compound, symmetry, method, result
tetragonal K2PbCoO4, No. 82, r2SCAN+U shifted to the HSE06 gap, n(E ⊥ c) at 589 nm 2.51; refractive index n_c at 589 nm 2.09
Sr(BF4)3, P63/m, HSE06, calculated band gap in one spin channel 11.13 eV
rhombohedral KCeO2, No. 166, r2SCAN+U, elastic stiffness C11 167 GPa; elastic stiffness C12 56.2 GPa; elastic stiffness C13 33.8 GPa; elastic stiffness C33 103 GPa; elastic stiffness C44 27.8 GPa; elastic stiffness C14 0.6 GPa
La2PdZn2, C2/m, r2SCAN, average Bader charge of La 1.24 e; average Bader charge of Pd -1.19 e; average Bader charge of Zn -0.65 e
Rb6MgCl8, Fm-3m, r2SCAN+rVV10, volume per atom 35.3 Å3/atom
orthorhombic MnCuGaAl, No. 47, r2SCAN, Ga 4p orbital occupancy per atom 2.6; E_F-referenced center of mass of the occupied Ga 4p partial DOS -4.10 eV; Al 3p orbital occupancy per atom 2.4; E_F-referenced center of mass of the occupied Al 3p partial DOS -4.30 eV
Sc11Ir4Ga9, Cmmm, r2SCAN, Sc 3d orbital occupancy per atom 1.9; E_F-referenced center of mass of the occupied Sc 3d partial DOS -2.11 eV; Ir 5d orbital occupancy per atom 8.0; E_F-referenced center of mass of the occupied Ir 5d partial DOS -2.93 eV; Ga 4s orbital occupancy per atom 1.2; E_F-referenced center of mass of the occupied Ga 4s partial DOS -6.56 eV
monoclinic Fe2PdSe4, No. 12, r2SCAN, Fe 3d orbital occupancy per atom 6.4; E_F-referenced center of mass of the occupied Fe 3d partial DOS -3.72 eV; Pd 4d orbital occupancy per atom 9.0; E_F-referenced center of mass of the occupied Pd 4d partial DOS -3.28 eV; Se 4p orbital occupancy per atom 4.6; E_F-referenced center of mass of the occupied Se 4p partial DOS -3.65 eV
monoclinic La2(C4O4)(SO4)2·4H2O, No. 14, r2SCAN+rVV10, enthalpy of formation -1.59 eV atom⁻¹
trigonal ordered Cd0.5Zn0.5Se, No. 156, r2SCAN+rVV10, valence-band separation E_v1 − E_v2 0.00 eV
triclinic C14H13N3O2S, No. 2, r2SCAN+rVV10, effective mass of holes in the b direction 4.0 m₀
MnHP2O7, P21/c, r2SCAN+U, minimum H–O interatomic distance 1.01 Å; minimum P–O interatomic distance 1.51 Å; minimum Mn–O interatomic distance 1.89 Å